Relaxed structures from a DFT study of a regular O atom near the interface of amorphous SiO2 on rutile SnO2(101)

They can include metastable forms and reference structures, such as a clean host or a free molecule. Learned potentials proposed many of the starting structures, and made any amorphous part.

A reaction's end (HO180Si40Sn50, charge +1), relaxed in r2SCAN:
271
Lattice="12.4198 0 0 1.6496 10.9909 0 0 0 26.076" pbc="T T T"
O 2.348 5.25 0.021
O 5.023 1.387 0.222
O 7.298 2.315 0.23
O 8.553 7.923 0.307
O 6.002 6.49 0.413
O 2.201 0.201 0.556
Sn 0.321 1.329 0.73
O 10.8 8.796 0.705
O 13.895 10.324 0.814
Sn 1.178 6.438 1.044
Sn 6.748 0.488 1.233
Sn 10.158 6.89 1.226
Sn 6.65 8.196 1.158
Sn 3.25 9.393 1.238
Sn 3.267 1.742 1.291
Sn 8.517 3.713 1.279
Sn 5.07 5.036 1.263
Sn 11.974 10.376 1.301
O 10.908 1.27 1.846
O 11.884 6.343 2.044
O 2.038 7.892 2.049
O 3.851 3.515 2.056
O 6.681 4.135 2.108
O 8.991 5.518 2.087
O 4.853 8.578 2.113
O 7.31 9.988 2.085
O 10.144 10.881 2.142
O 1.334 2.017 2.3
O 1.591 5.2 2.917
O 6.211 1.389 3.007
O 8.683 2.742 3.007
O 11.402 3.672 3.04
O 4.394 5.846 3.019
O 9.7 7.914 3.037
O 3.502 0.756 3.087
O 6.92 7.323 3.074
O 12.203 9.453 3.091
O 2.737 10.139 3.181
Sn 10.516 2.087 3.777
Sn 3.225 4.347 3.836
Sn 12.186 5.296 3.835
Sn 6.837 3.156 3.9
Sn 8.579 6.468 3.929
Sn 5.062 7.604 3.9
Sn 1.518 8.678 3.91
Sn 10.325 9.729 3.884
Sn 6.789 10.842 3.902
Sn 1.635 0.962 3.982
O 9.346 0.544 4.684
O 12.127 1.19 4.713
O 4.962 3.472 4.703
O 7.457 4.945 4.74
O 10.304 5.699 4.74
O 12.78 7.143 4.689
O 3.185 7.822 4.731
O 8.478 10.015 4.734
O 2.188 2.808 4.759
O 5.637 9.377 4.774
O 4.636 0.715 5.728
O 7.079 2.23 5.707
O 9.929 2.892 5.665
O 12.42 4.467 5.729
O 2.808 5.15 5.707
O 5.274 6.656 5.726
O 10.574 8.813 5.724
O 1.824 0.075 5.806
O 8.086 7.299 5.754
O 13.425 9.473 5.753
Sn 8.803 1.379 6.471
Sn 5.193 2.531 6.529
Sn 10.533 4.676 6.489
Sn 12.264 7.948 6.509
Sn 12.34 0.291 6.551
Sn 1.682 3.656 6.559
Sn 6.932 5.795 6.551
Sn 3.404 6.93 6.555
Sn 8.71 9.071 6.565
Sn 5.159 10.213 6.608
O 8.657 4.97 7.338
O 10.477 0.567 7.388
O 0.543 2.1 7.357
O 3.349 2.818 7.428
O 5.808 4.306 7.414
O 11.154 6.456 7.41
O 1.528 7.169 7.405
O 3.987 8.711 7.421
O 6.856 9.368 7.422
O 9.326 10.861 7.36
O 5.441 1.558 8.329
O 8.275 2.189 8.325
O 10.753 3.726 8.33
O 2.974 0.064 8.413
O 1.143 4.469 8.393
O 3.623 5.994 8.381
O 6.476 6.652 8.377
O 8.966 8.144 8.414
O 11.796 8.815 8.376
O 1.818 10.421 8.432
Sn 12.472 2.889 9.145
Sn 8.844 3.975 9.075
Sn 7.115 0.69 9.158
Sn 3.61 1.874 9.235
Sn 5.295 5.202 9.234
Sn 1.779 6.281 9.239
Sn 10.675 7.329 9.191
Sn 7.072 8.425 9.24
Sn 12.345 10.618 9.196
Sn 3.502 9.54 9.267
O 7.058 4.406 10.004
O 9.665 5.697 10.025
O 11.286 1.445 10.068
O 1.721 2.195 10.12
O 2.318 8.086 10.136
O 5.2 8.688 10.06
O 7.737 10.176 10.081
O 10.493 10.895 10.071
O 4.307 3.629 10.159
O 12.354 6.58 10.199
H 11.037 4.543 10.462
O 11.749 3.975 10.841
O 3.775 0.802 10.934
O 6.5 1.617 10.879
O 9.085 3.138 10.945
O 2.067 5.244 10.966
O 4.799 6.078 11.023
O 7.372 7.414 11.018
O 10.111 8.108 11.084
O 12.561 9.704 11.053
O 2.949 10.416 11.111
Sn 7.137 3.315 11.699
Sn 9.022 6.54 11.743
Sn 10.619 2.207 11.829
Sn 5.426 0.035 11.89
Sn 1.99 1.151 11.906
Sn 10.697 9.89 11.877
Sn 3.734 4.534 11.965
Sn 12.735 5.588 11.976
Sn 5.463 7.847 11.958
Sn 1.792 9.002 11.996
O 12.56 1.777 12.58
O 10.74 5.766 12.745
O 6.251 9.47 12.675
O 9.023 10.779 12.697
O 9.613 0.776 12.843
O 3.208 2.783 12.824
O 5.683 4.22 12.828
O 7.948 5.231 12.761
O 3.53 8.114 12.769
O 1.267 7.119 12.967
O 1.008 4.167 13.133
O 7.813 2.547 13.341
O 5.261 1.238 13.474
O 10.925 3.372 13.467
Si 8.087 1.006 13.59
O 3.378 5.542 13.626
O 5.949 6.832 13.592
O 2.63 0.586 13.697
Si 12.506 3.008 13.741
Si 6.543 5.377 13.691
O 11.068 9.167 13.654
Si 2.789 7.003 13.757
O 13.641 9.69 13.789
Si 3.802 1.682 13.985
Si 10.545 5.195 14.372
Si 12.299 9.457 14.678
O 10.156 6.7 14.94
O 7.863 0.763 15.136
O 0.399 2.33 15.13
O 9.38 4.327 15.06
O 12.022 4.94 15.077
O 6.845 4.957 15.2
O 2.809 7.545 15.259
O 3.891 2.177 15.516
O 12.199 8.189 15.721
O 12.081 10.7 15.701
Si 8.142 4.498 16.078
Si 10.906 7.357 16.222
Si 7.541 1.454 16.581
Si 12.549 5.17 16.634
Si 12.452 2.259 16.704
O 7.859 3.036 16.679
O 1.545 5.872 16.748
Si 2.748 6.935 16.762
O 5.978 1.23 16.943
O 10.944 1.811 17.035
Si 4.616 2.125 16.978
O 4.044 6.031 17.073
O 9.772 8.026 17.147
Si 10.173 0.384 17.151
O 1.094 1.209 17.247
O 8.483 5.614 17.184
O 11.45 6.176 17.222
O 5.087 3.631 17.335
O 12.625 3.736 17.342
O 8.614 0.671 17.505
O 2.593 8.151 17.83
Si 8.849 6.976 17.997
O 3.571 1.54 18.076
Si 4.721 4.993 18.104
O 7.529 7.825 18.308
O 12.419 10.521 18.387
Si 2.082 1.043 18.503
O 5.051 8.28 18.537
O 5.974 5.774 18.773
O 3.7 10.463 18.839
Si 3.606 8.865 18.905
Si 6.219 7.353 19.099
O 3.764 4.551 19.325
O 9.525 6.558 19.39
O 1.463 1.948 19.709
Si 12.45 10.551 20.004
O 3.235 8.481 20.423
O 12.108 0.343 20.546
O 12.493 9.037 20.53
O 9.505 0.34 20.594
O 6.372 7.569 20.688
Si 0.378 1.751 20.914
Si 3.862 4.573 20.931
Si 9.775 6.322 20.954
O 11.68 2.913 21.197
O 9.8 4.748 21.252
O 1.384 6.893 21.318
O 2.519 3.837 21.42
O 3.91 6.104 21.415
O 11.207 6.9 21.367
O 7.954 9.567 21.411
Si 2.918 7.364 21.545
O 5.777 1.235 21.625
O 5.129 3.776 21.599
Si 12.495 7.803 21.56
Si 7.416 8.071 21.807
O 8.643 7.032 21.857
Si 9.314 0.847 22.123
Si 10.457 3.553 22.086
O 9.275 2.452 22.238
O 1.227 1.725 22.306
Si 8.071 10.9 22.322
Si 5.189 2.445 22.53
O 7.967 0.197 22.707
Si 2.282 2.885 22.691
O 10.649 0.394 22.926
O 3.053 7.953 23.022
O 3.687 2.199 23.118
O 12.534 8.349 23.085
O 6.695 8.159 23.257
O 10.881 4.09 23.579
O 4.676 9.86 23.696
O 7.188 10.664 23.655
O 1.735 3.922 23.807
O 6.132 2.482 23.872
O 2.118 10.272 23.877
Si 3.274 9.146 24.074
Si 6.187 9.468 24.104
Si 11.541 0.068 24.213
O 10.305 8.441 24.38
Si 11.956 8.423 24.572
O 11.804 1.408 25.077
O 12.19 10.032 25.083
Si 10.827 4.424 25.167
Si 1.523 4.033 25.378
Si 5.867 2.586 25.455
O 10.331 5.899 25.578
O 12.731 7.421 25.566
O 3.261 8.495 25.555
O 5.1 3.957 25.69
Si 9.543 9.034 25.673
O 6.259 9.319 25.685
O 9.058 10.539 25.683
O 12.371 4.274 25.763
O 1.933 2.598 26.003
O 9.837 3.396 25.97

A reaction's end (HO180Si40Sn50, charge +1), relaxed in r2SCAN:
271
Lattice="12.4198 0 0 1.6496 10.9909 0 0 0 26.076" pbc="T T T"
O 2.342 5.259 0.011
O 5.022 1.397 0.223
O 7.296 2.325 0.226
O 8.553 7.931 0.305
O 6.005 6.499 0.415
O 2.203 0.211 0.556
Sn 0.323 1.34 0.729
O 10.8 8.807 0.704
O 13.898 10.334 0.812
Sn 1.189 6.447 1.053
Sn 6.75 0.5 1.233
Sn 10.164 6.898 1.223
Sn 6.654 8.205 1.16
Sn 3.254 9.405 1.24
Sn 3.268 1.753 1.294
Sn 8.517 3.724 1.277
Sn 5.073 5.044 1.264
Sn 11.977 10.387 1.302
O 10.912 1.282 1.844
O 11.889 6.35 2.043
O 3.852 3.527 2.057
O 6.683 4.143 2.108
O 8.992 5.53 2.082
O 2.043 7.906 2.053
O 4.857 8.588 2.113
O 7.312 9.999 2.085
O 10.148 10.894 2.139
O 1.336 2.029 2.299
O 1.598 5.211 2.915
O 6.214 1.401 3.007
O 8.685 2.752 3.002
O 11.406 3.684 3.035
O 4.398 5.857 3.019
O 9.706 7.928 3.033
O 3.504 0.767 3.087
O 6.926 7.335 3.074
O 12.207 9.467 3.091
O 2.74 10.155 3.182
Sn 10.519 2.101 3.776
Sn 3.231 4.359 3.843
Sn 12.193 5.306 3.834
Sn 6.843 3.167 3.902
Sn 8.587 6.482 3.927
Sn 5.069 7.615 3.899
Sn 1.524 8.695 3.915
Sn 10.329 9.746 3.884
Sn 6.793 10.854 3.903
Sn 1.636 0.978 3.983
O 9.347 0.562 4.684
O 12.132 1.214 4.719
O 4.969 3.486 4.706
O 7.468 4.956 4.736
O 10.312 5.712 4.732
O 12.788 7.158 4.688
O 3.194 7.835 4.729
O 8.481 10.024 4.735
O 2.195 2.818 4.764
O 5.637 9.392 4.77
O 4.636 0.732 5.725
O 7.083 2.244 5.711
O 9.93 2.909 5.656
O 12.427 4.475 5.723
O 2.813 5.157 5.711
O 5.289 6.662 5.72
O 10.585 8.829 5.721
O 1.823 0.098 5.81
O 8.098 7.31 5.754
O 13.431 9.499 5.752
Sn 8.811 1.403 6.476
Sn 5.198 2.544 6.533
Sn 10.538 4.691 6.481
Sn 3.422 6.939 6.548
Sn 12.277 7.969 6.507
Sn 12.344 0.325 6.562
Sn 1.681 3.657 6.568
Sn 6.951 5.8 6.551
Sn 8.725 9.081 6.566
Sn 5.155 10.231 6.6
O 8.666 4.974 7.342
O 10.476 0.573 7.385
O 0.545 2.122 7.397
O 3.36 2.831 7.44
O 5.824 4.316 7.418
O 11.159 6.476 7.394
O 1.549 7.194 7.392
O 4.003 8.722 7.422
O 6.861 9.397 7.404
O 9.334 10.879 7.354
O 5.449 1.561 8.33
O 8.289 2.21 8.342
O 10.769 3.739 8.305
O 2.98 0.076 8.413
O 1.16 4.496 8.384
O 3.649 6.006 8.373
O 6.479 6.675 8.365
O 8.968 8.174 8.423
O 11.802 8.824 8.38
O 1.818 10.415 8.425
Sn 7.126 0.696 9.15
Sn 8.91 3.997 9.097
Sn 3.621 1.877 9.244
Sn 12.466 2.958 9.194
Sn 5.321 5.216 9.232
Sn 1.804 6.298 9.212
Sn 10.689 7.327 9.185
Sn 7.042 8.463 9.21
Sn 12.351 10.629 9.196
Sn 3.497 9.561 9.265
O 7.097 4.452 10.024
O 9.603 5.766 9.991
O 11.303 1.424 10.06
O 1.741 2.193 10.126
O 2.336 8.085 10.135
O 5.182 8.722 10.07
O 7.741 10.184 10.085
O 10.492 10.892 10.069
O 4.376 3.622 10.167
O 12.382 6.572 10.166
O 3.777 0.796 10.944
O 6.502 1.605 10.878
O 11.816 3.859 10.913
O 2.134 5.199 10.909
O 9.087 3.14 10.957
O 4.806 6.098 11.019
O 7.288 7.454 10.984
O 10.099 8.11 11.107
O 12.556 9.686 11.052
O 2.928 10.413 11.133
Sn 8.907 6.586 11.646
Sn 7.145 3.294 11.67
Sn 10.692 2.294 11.788
Sn 12.775 5.422 11.834
Sn 5.431 0.035 11.896
Sn 1.974 1.159 11.901
Sn 10.709 9.918 11.876
Sn 3.791 4.536 11.957
Sn 5.426 7.868 11.974
Sn 1.778 8.96 11.988
O 12.545 1.805 12.665
O 6.255 9.475 12.693
O 9.06 10.81 12.717
O 9.659 0.831 12.843
O 3.245 2.793 12.808
O 5.767 4.266 12.812
O 8.092 5.276 12.844
O 10.892 5.977 12.848
O 3.511 8.104 12.813
O 1.263 7.038 12.886
O 1.071 4.202 13.217
H 11.04 6.88 13.225
O 7.827 2.588 13.338
O 5.27 1.238 13.481
O 10.971 3.552 13.488
Si 8.133 1.054 13.589
O 3.441 5.537 13.616
O 6.032 6.847 13.578
O 11.079 9.032 13.605
O 2.619 0.611 13.693
Si 6.63 5.397 13.705
Si 2.741 6.949 13.741
Si 12.552 3.053 13.798
O 13.618 9.616 13.8
Si 3.807 1.693 13.972
Si 10.58 5.003 14.498
Si 12.279 9.362 14.677
O 10.148 6.533 15.015
O 7.894 0.818 15.135
O 0.353 2.328 15.179
O 9.424 4.159 15.227
O 12.069 4.884 15.206
O 6.912 4.95 15.212
O 2.678 7.435 15.264
O 3.876 2.19 15.504
O 12.177 8.072 15.694
O 12.007 10.584 15.71
Si 8.139 4.444 16.163
Si 10.906 7.258 16.268
Si 7.507 1.426 16.6
Si 12.398 2.202 16.748
O 7.784 3.009 16.786
Si 12.56 5.102 16.773
Si 2.73 6.88 16.787
O 5.936 1.186 16.917
O 1.565 5.777 16.924
O 10.886 1.73 17.012
Si 4.59 2.107 16.968
Si 10.117 0.304 17.149
O 4.067 6.02 17.053
O 9.765 7.976 17.141
O 1.038 1.14 17.27
O 8.485 5.573 17.253
O 11.459 6.134 17.32
O 5.07 3.604 17.35
O 8.56 0.601 17.512
O 12.565 3.652 17.454
O 2.595 8.127 17.821
Si 8.838 6.959 18.03
O 3.533 1.52 18.052
Si 4.717 4.978 18.103
O 7.515 7.81 18.31
O 12.38 10.465 18.393
Si 2.058 1.009 18.507
O 5.042 8.251 18.551
O 5.973 5.75 18.779
Si 3.597 8.836 18.91
O 3.702 10.433 18.854
Si 6.213 7.329 19.111
O 3.743 4.564 19.321
O 9.522 6.596 19.432
O 1.455 1.923 19.712
Si 12.43 10.525 20.01
O 3.213 8.451 20.423
O 12.091 0.328 20.53
O 12.478 9.015 20.546
O 9.491 0.323 20.599
O 6.376 7.544 20.698
Si 0.363 1.734 20.913
Si 3.847 4.561 20.929
Si 9.767 6.319 20.99
O 11.666 2.899 21.192
O 9.791 4.738 21.245
O 1.371 6.874 21.343
O 2.504 3.82 21.41
O 3.898 6.085 21.434
O 11.196 6.887 21.42
O 7.95 9.549 21.422
O 5.774 1.221 21.624
O 5.115 3.757 21.584
Si 2.907 7.346 21.559
Si 12.488 7.79 21.588
Si 7.407 8.057 21.825
O 8.63 7.013 21.898
Si 9.307 0.839 22.127
Si 10.447 3.543 22.084
O 9.263 2.444 22.236
O 1.21 1.714 22.306
Si 8.066 10.888 22.326
Si 5.178 2.433 22.525
O 7.962 0.187 22.714
Si 2.27 2.872 22.687
O 10.648 0.395 22.925
O 3.051 7.952 23.028
O 3.675 2.185 23.108
O 12.541 8.356 23.103
O 6.675 8.155 23.267
O 10.872 4.088 23.573
O 4.667 9.865 23.698
O 7.183 10.659 23.657
O 1.732 3.917 23.8
O 6.118 2.482 23.868
O 2.112 10.272 23.876
Si 3.268 9.148 24.078
Si 6.176 9.469 24.11
Si 11.54 0.074 24.215
O 10.306 8.45 24.383
Si 11.954 8.432 24.587
O 11.808 1.415 25.074
O 12.186 10.044 25.089
Si 10.823 4.428 25.163
Si 1.519 4.038 25.372
Si 5.864 2.594 25.453
O 10.334 5.905 25.574
O 12.731 7.431 25.581
O 3.258 8.5 25.559
O 5.102 3.968 25.688
Si 9.541 9.045 25.674
O 6.249 9.327 25.691
O 9.054 10.548 25.683
O 12.367 4.271 25.754
O 1.934 2.607 26.002
O 9.831 3.403 25.964

A reaction's end (HO180Si40Sn50, charge +1), relaxed in r2SCAN:
271
Lattice="12.4198 0 0 1.6496 10.9909 0 0 0 26.076" pbc="T T T"
O 2.349 5.254 0.019
O 5.026 1.391 0.223
O 7.3 2.319 0.228
O 8.554 7.926 0.306
O 6.008 6.491 0.419
O 2.208 0.206 0.553
Sn 0.327 1.332 0.73
O 10.801 8.798 0.703
O 13.902 10.326 0.813
Sn 1.184 6.445 1.041
Sn 6.753 0.494 1.234
Sn 10.161 6.892 1.223
Sn 6.655 8.2 1.158
Sn 3.26 9.396 1.231
Sn 3.271 1.747 1.293
Sn 8.519 3.718 1.278
Sn 5.075 5.037 1.266
Sn 11.979 10.376 1.295
O 10.912 1.27 1.842
O 11.889 6.343 2.038
O 2.049 7.896 2.044
O 3.854 3.519 2.058
O 6.685 4.136 2.111
O 8.99 5.525 2.083
O 4.859 8.58 2.114
O 7.315 9.992 2.085
O 10.15 10.884 2.138
O 1.339 2.017 2.301
O 1.598 5.202 2.913
O 6.218 1.392 3.011
O 8.687 2.744 3.003
O 11.405 3.668 3.029
O 4.401 5.847 3.023
O 9.707 7.918 3.037
O 3.509 0.759 3.088
O 6.928 7.33 3.079
O 12.209 9.457 3.087
O 2.749 10.144 3.178
Sn 10.52 2.082 3.768
Sn 3.229 4.35 3.841
Sn 12.193 5.291 3.825
Sn 6.844 3.159 3.904
Sn 8.585 6.473 3.93
Sn 5.07 7.606 3.902
Sn 1.531 8.684 3.902
Sn 10.33 9.734 3.881
Sn 6.796 10.845 3.904
Sn 1.643 0.965 3.985
O 9.345 0.545 4.682
O 12.135 1.199 4.716
O 4.967 3.475 4.704
O 7.464 4.951 4.742
O 10.308 5.691 4.721
O 12.79 7.148 4.676
O 3.195 7.825 4.731
O 8.483 10.014 4.738
O 2.197 2.807 4.764
O 5.646 9.379 4.777
O 9.925 2.883 5.648
O 4.645 0.715 5.733
O 7.082 2.237 5.715
O 12.423 4.453 5.71
O 2.812 5.149 5.712
O 5.29 6.659 5.73
O 10.585 8.822 5.725
O 13.441 9.488 5.741
O 1.834 0.084 5.812
O 8.108 7.3 5.77
Sn 8.805 1.382 6.474
Sn 5.19 2.537 6.531
Sn 10.53 4.656 6.462
Sn 12.288 7.965 6.487
Sn 12.351 0.31 6.559
Sn 1.677 3.651 6.565
Sn 6.947 5.794 6.56
Sn 3.417 6.927 6.553
Sn 8.722 9.077 6.572
Sn 5.168 10.212 6.61
O 8.665 4.963 7.339
O 11.17 6.447 7.341
O 10.475 0.548 7.376
O 0.538 2.112 7.387
O 3.35 2.816 7.434
O 5.807 4.314 7.416
O 1.54 7.179 7.396
O 4.006 8.706 7.426
O 6.871 9.369 7.433
O 9.325 10.87 7.363
O 5.437 1.559 8.331
O 8.288 2.195 8.339
O 10.758 3.733 8.3
O 2.987 0.054 8.417
O 1.147 4.49 8.381
O 3.636 6.002 8.383
O 6.497 6.657 8.392
O 11.802 8.795 8.374
O 1.824 10.401 8.421
O 8.999 8.182 8.457
Sn 8.894 3.982 9.095
Sn 10.693 7.258 9.107
Sn 7.106 0.702 9.154
Sn 3.604 1.869 9.243
Sn 12.461 2.935 9.186
Sn 5.303 5.204 9.238
Sn 1.786 6.286 9.226
Sn 12.357 10.611 9.186
Sn 7.074 8.43 9.252
Sn 3.51 9.538 9.27
O 7.068 4.424 10.006
O 9.57 5.787 9.964
O 11.27 1.418 10.057
O 1.73 2.167 10.116
O 2.319 8.08 10.124
O 5.207 8.681 10.08
O 7.756 10.172 10.102
O 10.483 10.879 10.052
O 4.326 3.621 10.164
O 12.338 6.587 10.183
O 3.773 0.783 10.939
O 6.497 1.611 10.883
O 11.818 3.852 10.878
O 2.07 5.21 10.929
O 9.063 3.173 10.973
O 4.812 6.076 11.032
O 7.418 7.473 11.064
O 12.547 9.685 11.052
O 2.941 10.396 11.118
O 10.255 8.069 11.261
Sn 7.102 3.321 11.691
Sn 8.959 6.431 11.736
Sn 10.695 2.343 11.784
H 11.031 7.736 11.754
Sn 5.417 0.031 11.903
Sn 1.974 1.141 11.909
Sn 12.688 5.419 11.876
Sn 10.747 10.104 11.912
Sn 3.72 4.519 11.959
Sn 5.443 7.843 11.988
Sn 1.783 8.965 11.988
O 12.557 1.757 12.648
O 10.702 5.756 12.715
O 6.24 9.466 12.696
O 9.035 10.845 12.73
O 9.612 0.919 12.848
O 3.201 2.761 12.815
O 5.636 4.205 12.839
O 7.893 5.183 12.784
O 3.498 8.077 12.78
O 1.222 7.053 12.883
O 1.04 4.168 13.187
O 7.734 2.611 13.377
O 5.251 1.225 13.488
O 10.96 3.429 13.517
Si 8.077 1.095 13.621
O 3.37 5.52 13.62
O 5.941 6.819 13.611
O 11.09 9.193 13.607
O 2.621 0.57 13.699
Si 6.493 5.347 13.72
Si 2.712 6.952 13.731
Si 12.54 3.005 13.787
O 13.648 9.654 13.789
Si 3.787 1.67 13.986
Si 10.551 5.133 14.365
Si 12.303 9.441 14.675
O 10.145 6.658 14.911
O 9.36 4.304 15.077
O 12.023 4.945 15.116
O 7.889 0.812 15.161
O 0.412 2.339 15.183
O 6.816 4.933 15.226
O 2.697 7.48 15.24
O 3.876 2.172 15.516
O 12.17 8.16 15.687
O 12.07 10.674 15.707
Si 8.128 4.494 16.097
Si 10.874 7.333 16.193
Si 7.535 1.465 16.617
Si 12.42 2.259 16.744
O 7.852 3.045 16.738
Si 12.515 5.166 16.68
O 1.517 5.849 16.85
Si 2.711 6.919 16.763
O 5.968 1.234 16.949
O 10.909 1.798 17.029
Si 4.601 2.125 16.978
O 4.026 6.034 17.056
O 9.74 8.029 17.102
Si 10.155 0.364 17.155
O 8.467 5.623 17.188
O 11.41 6.185 17.234
O 1.051 1.202 17.296
O 5.064 3.632 17.336
O 12.562 3.733 17.395
O 8.597 0.649 17.526
O 2.587 8.164 17.802
Si 8.841 6.989 17.99
O 3.554 1.536 18.072
Si 4.703 5.001 18.094
O 7.523 7.835 18.315
O 12.417 10.511 18.39
Si 2.073 1.038 18.522
O 5.041 8.28 18.52
O 5.961 5.78 18.759
Si 3.596 8.859 18.891
O 3.699 10.458 18.852
Si 6.208 7.356 19.092
O 3.75 4.568 19.323
O 9.533 6.585 19.382
O 1.476 1.942 19.736
Si 12.45 10.548 20.007
O 3.219 8.455 20.402
O 12.107 0.343 20.549
O 12.495 9.034 20.533
O 9.505 0.338 20.595
O 6.351 7.575 20.683
Si 0.376 1.75 20.926
Si 3.854 4.571 20.93
Si 9.768 6.33 20.946
O 11.677 2.913 21.196
O 9.804 4.753 21.232
O 1.371 6.884 21.329
O 2.514 3.83 21.418
O 3.9 6.096 21.432
O 11.19 6.915 21.384
O 7.951 9.563 21.41
Si 2.908 7.357 21.542
O 5.774 1.23 21.623
O 5.123 3.769 21.589
Si 12.489 7.804 21.566
O 8.621 7.02 21.845
Si 7.402 8.069 21.801
Si 9.311 0.852 22.121
Si 10.451 3.559 22.076
O 9.268 2.458 22.228
O 1.215 1.728 22.324
Si 8.069 10.896 22.32
Si 5.185 2.443 22.526
O 7.965 0.198 22.704
Si 2.28 2.884 22.694
O 10.645 0.406 22.929
O 3.047 7.967 23.011
O 3.684 2.195 23.116
O 12.535 8.36 23.088
O 6.685 8.157 23.253
O 10.872 4.097 23.57
O 4.674 9.867 23.694
O 7.191 10.66 23.655
O 1.743 3.928 23.807
O 6.128 2.484 23.87
O 2.116 10.28 23.878
Si 3.272 9.153 24.069
Si 6.184 9.467 24.102
Si 11.54 0.077 24.214
O 10.306 8.447 24.379
Si 11.955 8.431 24.573
O 11.804 1.415 25.08
O 12.189 10.041 25.086
Si 10.825 4.43 25.16
Si 1.523 4.037 25.377
Si 5.869 2.589 25.453
O 3.262 8.498 25.548
O 10.332 5.906 25.573
O 12.733 7.429 25.567
O 5.103 3.962 25.691
Si 9.543 9.038 25.672
O 6.255 9.318 25.684
O 9.057 10.543 25.684
O 12.37 4.279 25.753
O 1.932 2.604 26.006
O 9.836 3.403 25.965
